Calculated properties

## Ir [Fm-3m], free-standing (110) slab, 0.68 nm thick,, 5-monolayer film, J ∥ [001], 300 K
PBEsol + non-self-consistent spin-orbit coupling on rescaled r2SCAN geometries results
remark: not checked against measurements; functionals differ widely on its moments
ballistic conductance per unit width G/W: 9.41 G₀/nm
ballistic conductance normalised to cross-sectional area: 1.08 ×10¹⁵ S/m²
area-normalized ballistic conductance relative to bulk: 0.552
σ/σ$_{bulk}$ in the constant relaxation time approximation with τ = τ$_{bulk}$: 0.259

## amorphous InGaZnO$_{4}$ generated with a cooling rate of 270 K/ps, O atom (bonded to 1 In, 1 Ga and 1 Zn; to 2 In, 1 Ga and 1 Zn without the defect; 3.84 Å from the defect) at an O vacancy holding two H (charge 0; as two H on metals; the missing O was bonded to 2 Ga and 1 Zn; nearest metals Zn at 1.8 Å, Ga at 2.0 Å, Ga at 2.2 Å, In at 3.6 Å and Zn at 3.7 Å)
r2SCAN results
remark: not checked against measurements; a learned potential made the glass; includes a lasting rearrangement of the glass; with the core hole its sign may differ
initial-state oxygen 1s core-electron binding energy minus its mean value in the film without defects: 0.12 eV
O 1s binding energy shift without final-state effects, relative to the same atom in the absence of the defect: 0.02 eV

## Si(100)-(2×1) slab fully F-capped at the dimers, one F per dimer atom, etch step F2(g) → F (on a further Si and a further Si) + F (on a further Si), with the surface's Si-Si parted (the first reaction of F2 near the Si-Si back bond of (*Si)SiF3; once the site has reacted with 2 F2; Ge in place of one of the site's Si neighbours), surface unit cell of 1.18 nm²
RPBE//r2SCAN+rVV10 results
remark: not checked against measurements; a ligand bridges two atoms, which the equation doesn't show
energy change from the separated reactants to the product: -4.73 eV

## YIrSi$_{3}$ [I4mm], r2SCAN-relaxed structure
HSE06 results
Sharvin conductance per unit area through the (001) plane: 0.359 ×10¹⁵ S/m²
Sharvin conductance per unit area through the (100) plane: 0.335 ×10¹⁵ S/m²
Sharvin conductance per unit area through the (110) plane: 0.339 ×10¹⁵ S/m²
Sharvin conductance per unit area through the (101) plane: 0.355 ×10¹⁵ S/m²
Sharvin conductance per unit area through the (111) plane: 0.341 ×10¹⁵ S/m²

## Ni [Fm-3m], atomic S_ads on the (111) face, S adsorbed in the fcc site at the terrace center, coordinated to 3 terrace Ni atoms, on unreconstructed stepped (557) with 12.0 Å terraces and close-packed, square-microfacet A steps, one S every 7.3 Å along the step direction
PBEsol results
local magnetic moment on S: 0.0 μ_B

## gaseous Si(O)H2⁺, doublet, cation of: dihydridooxosilicon
ωB97X-D3(BJ) results
remark: the ion is at best metastable
harm. freq. (mode 1/6, ascending): 518 cm-1
harm. freq. (mode 2/6, ascending): 690 cm-1
harm. freq. (mode 3/6, ascending): 849 cm-1
harm. freq. (mode 4/6, ascending): 1004 cm-1
harm. freq. (mode 5/6, ascending): 2302 cm-1
harm. freq. (mode 6/6, ascending): 2366 cm-1

## pristine cobalt (0001) substrate, Mo atom (in F5Mo; bonded to 5 F, and to Co of the surface) of the adsorbed product of the step MoF6 → MoF5* + F*, 1.19 nm⁻² coverage
r2SCAN ΔSCF on r2SCAN+rVV10 geometries results
remark: not checked against measurements; the product may have lower forms; about the mean of a spin-split line; less sure for a transition metal in a compound
ΔBE(Mo 3d5/2) vs. Mo bonded to 6 F in gas-phase MoF$_{6}$, after adding the work function Φ of the adsorbate-free surface: -9.26 eV
initial-state Mo 3d5/2 binding energy shift (vs. Mo bound to 6 F in gaseous MoF$_{6}$, work function of the adsorbate-free surface added): -5.06 eV
screening contribution to the Mo 3d5/2 binding energy shift with respect to Mo bound to 6 F in gaseous MoF$_{6}$, with the work function of the adsorbate-free surface added: -4.20 eV

## a-In–Ga–Zn–O with cation ratio In:Ga:Zn = 1:2:1, Zn atom (bonded to 4 O; 3.43 Å from the defect) at an O vacancy (charge 0; the missing O was bonded to 1 In and 2 Ga; nearest metals Ga at 1.4 Å, In at 1.7 Å, Ga at 2.9 Å, Zn at 3.3 Å and Ga at 3.4 Å)
HSE06 on r2SCAN geometries results
remark: such values missed their lab check; a learned potential made the glass; the sign means little, as η is near 1
nuclear quadrupole coupling constant C_Q of ⁶⁷Zn: -22.1 MHz

## the reaction MoO2I* → MoOI* + O* on Mo(321)
rev-vdW-DF2 results
remark: this method missed its lab check
barrier height from the adsorbed reactant to the transition state: 0.15 eV

## P21/c HfO$_{2}$ co-doped with 12.5% Al and 6.25% Ce on the cation sublattice, charge-compensated by vacancies on 3.12% of O sites, relaxed lattice parameters and positions (zero stress), one Hf$_{26}$Al$_{4}$Ce$_{2}$O$_{62}$ SQS, no configurational averaging
r2SCAN+rVV10 results
remark: not checked against measurements
mean high-frequency relative permittivity: 4.55

## amorphous In-Ga-Zn oxide (In:Ga:Zn = 2:1:3), Ga atom (neighbours O at 1.81, 1.84 and 1.86 Å; nearest metal Zn at 2.86 Å; 3.67 Å from the defect) with the most spin in its sphere at an O vacancy holding one H (charge 0; as H on metal; the missing O was bonded to 1 In and 3 Zn; nearest metals Zn at 1.9 Å, Zn at 2.2 Å, In at 2.2 Å, Zn at 2.4 Å and Zn at 3.2 Å)
LAK on r2SCAN geometries results
remark: not checked against measurements; a learned potential made the glass; it may ionize in a larger cell; the isotropic part lacks core polarization; this form is never the stable one in HSE06
⁶⁹Ga Fermi-contact hyperfine constant: 1620 MHz
⁶⁹Ga principal hyperfine coupling (smallest in magnitude): 1550 MHz
⁶⁹Ga hyperfine principal value (intermediate in magnitude): 1554 MHz
principal ⁶⁹Ga HFCC (largest in magnitude): 1756 MHz

## Sn-N scission by H$_{3}$PO$_{4}$ at an oxidized Sn nitride surface (aqueous, cluster model Sn(OH)$_{3}$-NHSn(OH)$_{3}$), extra explicit waters: 3, etchant: 1 M, path: new group binds to the metal first
r2SCAN-D4/SMD//B3LYP-D4 results
remark: this method missed its lab check; no saddle was found, so a constrained structure stands in for it; includes the metal's uptake of water; the metal may hold too few waters; forms with a further bridge, which can be much lower, were left out
Gibbs free energy change ΔG on going from the separated reactants to the second TS (Sn–N scission) at 25 °C: -73.9 kJ/mol

## SiO2 on 4H-SiC(1-100), C atom (bonded to 1 O at 1.47 Å and 3 Si at 1.87 to 1.90 Å; 1.1 Å into the 4H-SiC from the interface) in a stack
PBEsol ΔSCF on HSE06 geometries results
remark: atoms' shifts narrowly missed their lab check; one small model of the interface
C 1s CLS vs. mean BE inside 4H-SiC: 1.46 eV
initial-state C 1s CLS relative to the 4H-SiC interior mean: 1.19 eV
screening contribution to the C 1s binding energy shift relative to the average in the 4H-SiC interior: 0.27 eV

## gas-phase reaction Sn(dmamp)2 + H2O → Sn(OH)(dmamp) + Hdmamp, dmamp: 1-dimethylamino-2-methyl-2-propoxo
transition-state theory on r2SCAN-D4//PBE0-D3(BJ) results
remark: not checked against measurements; the saddle lies below the separated products; the barrier from the reactants' complex may be much higher
lg(k′/s⁻¹) at 200 °C and 100 Pa coreactant partial pressure, pseudo-first-order: -1.2
lg(k′/s⁻¹) at 300 °C and 100 Pa coreactant partial pressure, pseudo-first-order: -0.6
lg(k′/s⁻¹) at 400 °C and 100 Pa coreactant partial pressure, pseudo-first-order: -0.2

## α-quartz SiO2 [P3221], As on Si's site next to C on O's site, charge 0, spin 1/2, about C1 symmetry, nucleus: Si with 4 O at 1.60 to 1.64 Å, 2.81 Å from the atom with the most spin
HSE06 results
remark: the isotropic part lacks core polarization
isotropic part of the ²⁹Si hyperfine tensor: -46.3 MHz
²⁹Si anisotropic hyperfine parameter b (with A∥ = a + 2b): -3.56 MHz

## Si_Zn with added H near the a-Al$_{2}$O$_{3}$/a-InGaZn$_{4}$O$_{7}$ interface, 2.6 Å from interface 1 on the amorphous InGaZn$_{4}$O$_{7}$ side
HSE06 results
remark: one site in one model; includes a wider rearrangement of the stack; not checked against measurements
passivation reaction energy referenced to H$_{2}$ molecules, with the Fermi level at mid-gap of amorphous InGaZn$_{4}$O$_{7}$ (negative = exothermic): -1.17 eV

## gaseous BiMe3⁺, doublet, cation of: trimethylbismuth
ωB97X-D3(BJ) results
bismuth–carbon distance (centre to ligand): 2.200 Å
C-Bi-C bond angle: 107 degrees

## the reaction Sc(Me-amd)2* → Sc(Me-amd)* + Me-amd* on Al/Sc-terminated Al3Sc(111), Me-amd: N,N'-dimethylacetamidinate
optB88-vdW//rev-vdW-DF2 results
remark: this method puts whole depositions too far uphill
surface reaction energy ΔE, each adsorbate in its own cell: 0.62 eV

## clean (0001) surface of ruthenium, reaction C4H10O3P* + H2 → BuPO3H2 + H* at a full inhibitor layer of butylphosphonic acid (bound by BuPO3H2 → PC4H10O3* + ½ H2; 5.7 per nm²), 1.57 nm² surface unit cell
r2SCAN+rVV10 results
remark: this method missed its lab check on layers' densities and losses; other bonds change too
reaction energy to the fully separated products, referenced to the separated reactants: 1.53 eV
gaseous product desorption energy: 1.06 eV

## interfacial boron interstitial in coincidence-matched Al$_{3}$Sc(111)/TiN(111) with the TiN slab terminated by N, interfacial solute density of one atom per 0.87 nm², 1:4 surface cells in coincidence at 0°, TiN side strained by -3.4% and -3.4%
r2SCAN results
remark: this method missed its lab check; an idealized interface, with no sites tried inside the TiN; the conductor would break within itself first
effect of solute on work of separation, per solute atom, Rice-Wang (positive = cohesion-enhancing, negative = embrittling), Al$_{3}$Sc-side fracture surface carrying the solute: -1.17 eV
shift in the work of separation per unit interface area due to segregation, for cleavage leaving the solute on Al$_{3}$Sc: -0.22 J m-2

## substrate-free ZrO$_{2}$ film with a thickness of 12 cation layers, cut parallel to the (001) plane of the polar Pca21 crystal, polarization along the c axis, (1×2) surface cell, 1 O²⁻ added to the positive side and 1 removed from the negative side per 53 Å²
r2SCAN+rVV10 results
remark: not checked against measurements
interlayer spacing between cation layers 7 and 8 (numbered from the positively polarized surface): 2.541 Å
interlayer spacing between cation layers 8 and 9 (numbered from the positively polarized surface): 2.541 Å
interlayer spacing between cation layers 9 and 10 (numbered from the positively polarized surface): 2.541 Å
interlayer spacing between cation layers 10 and 11 (numbered from the positively polarized surface): 2.558 Å
interlayer spacing between cation layers 11 and 12 (numbered from the positively polarized surface): 2.571 Å

## the gas-phase reaction SiBr(CH3)3 → Si(CH3)3 + Br
PBE0-D3(BJ) results
remark: not checked against measurements
heat of reaction, ΔH, at 298 K: 411.5 kJ/mol
molar reaction entropy at 298 K, 1 bar: 138 J/(mol K)

## amorphous indium-zinc oxide (1:2 In:Zn), O atom (bonded to 3 In and 1 Zn; 3.79 Å from the defect) at an O vacancy (charge 0; the missing O was bonded to 3 In and 1 Zn; nearest metals In at 1.2 Å, Zn at 2.1 Å, In at 2.3 Å, In at 3.1 Å and In at 3.2 Å)
LAK on r2SCAN geometries results
remark: such values missed their lab check; a learned potential made the glass; the structure isn't a minimum in HSE06
electric quadrupole coupling constant C_Q of the O-17 nucleus: 4.58 MHz

## the reaction PH2* → PH* + H* on Si-terminated NiSi2(111)
r2SCAN+rVV10//rev-vdW-DF2 results
remark: not checked against measurements
surface reaction energy ΔE, each adsorbate in its own cell: -0.18 eV

## gaseous PtOF⁺, triplet, cation of: fluorooxoplatinum
ωB97M-V//ωB97X-D3(BJ) results
remark: the singlet is spin-contaminated, so the true gap is probably about twice this
S–T gap E$_{singlet}$ − E$_{triplet}$ (without ZPVE): 0.17 eV

## pseudomorphic V film on Mo(110)
PBEsol results
remark: the same calculation in r2SCAN+rVV10 missed its lab check on wetting; the program warned about an electronic state
adsorption energy per atom of the first monolayer, free-atom reference (positive = exothermic): 6.15 eV

## bare (100) face of TiN, MoF6 adsorbed on a full inhibitor layer of acetylacetone (enol) (bound by Hacac → C5H7O2* + ½ H2; 3.4 per nm²), cell footprint 1.78 nm², gas pressure set to 10 Pa
transition-state theory on rev-vdW-DF2//r2SCAN+rVV10 results
remark: not checked against measurements; each molecule is taken to wait as the bound ion; its electronic state is in doubt; the adsorbed precursor is ionized, so this holds only at about one per cell; with estimated vibrations
log10 of the fractional coverage of physisorbed or chemisorbed intact molecules in equilibrium with the gas at 400 °C, not counting reactions: -0.1

## reaction H2* + F* → HF* + H* on Mo/N-terminated β-Mo2N(001)
harmonic transition-state theory on rev-vdW-DF2 results
remark: this method missed its lab check on barriers
log10 of the forward rate constant in site⁻¹ s⁻¹ at 200 °C and unit coverages: 1.6
log10 of the forward rate constant in site⁻¹ s⁻¹ at 300 °C and unit coverages: 3.8
log10 of the forward rate constant in site⁻¹ s⁻¹ at 400 °C and unit coverages: 5.3
log10(k$_{rev}$/s⁻¹) at 300 °C, per site at unit coverages: 11.8

## PtAl$_{2}$ [Fm-3m], V_Al–Cl complex, Cl coordinated by 4 Pt and 6 Al, vacancy formation energy included, Cl from HCl releasing H$_{2}$, removed Al referenced to elemental Al
r2SCAN results
remark: not checked against measurements
solution energy E$_{sol}$ excluding zero-point energy: 3.16 eV
E$_{sol}$ (with ZPE): 3.13 eV

## fcc Rh(111) / fcc Ir(111) interface, the lowest in energy of 3 small samples, listed from the bottom up, strained by up to 0.6%, close-packed rows parallel, with about 50% of the atoms exchanged at random between the two interfacial planes
r2SCAN results
remark: the mixing is imposed, and needn't be stable
Q$_{Bader}$/A of the lower Rh: 1.4 e/nm²
net sheet charge density of the upper Ir (Bader partitioning): -1.4 e/nm²

## pristine amorphous HfO$_{2}$, reaction aniline → NHPh* + H* (by N-H scission), cell footprint 1.19 nm², gas pressure set to 10 Pa
transition-state theory on ωB97M-V//r2SCAN+rVV10 results
remark: r2SCAN+rVV10 missed its lab check on sticking probabilities; one patch of a glass that a learned potential made
Arrhenius activation energy E$_{a}$ with the adsorbed state as initial state, T = 250 °C: 0.56 eV
base-10 logarithm of the unimolecular rate constant from the adsorbed state in s⁻¹ at 250 °C: 7.6
log10 k$_{r}$ (reverse reaction, k$_{r}$ in s⁻¹) at 250 °C: 8.1
log10 of the one-way (forward) rate per site in s⁻¹ at 250 °C, with no reverse reaction: 4.4

## CH$_{3}$O overlayer on CsCl-structured RuSi(110) with both Ru and Si exposed, 0.97 nm² surface supercell
rev-vdW-DF2 results
remark: not checked against measurements; the surface itself rearranges; at best metastable in rev-vdW-DF2; may be far too high, as forms that rebuild the surface were set aside
adlayer formation energy per adsorbate at 10.3 nm⁻², from CH$_{4}$(g), H$_{2}$O(g) and H$_{2}$(g): 0.82 eV
adlayer formation energy per adsorbate at 11.3 nm⁻², from CH$_{4}$(g), H$_{2}$O(g) and H$_{2}$(g): 1.01 eV
adlayer formation energy per adsorbate at 12.3 nm⁻², from CH$_{4}$(g), H$_{2}$O(g) and H$_{2}$(g): 1.20 eV